DFT results

[rev-vdW-DF2 on r2SCAN+rVV10 geometries] one Mo atom on a substrate-free 1H-MoSe2 single layer with an isolated Se vacancy in the upper atomic plane of Se (remark: the same calculation in r2SCAN+rVV10 missed its lab check): E_sheet + E_free atom − E_sheet+atom at the most stable site = 4.31 eV, most favorable site energy, adatom on the perfect sheet as reference = -3.20 eV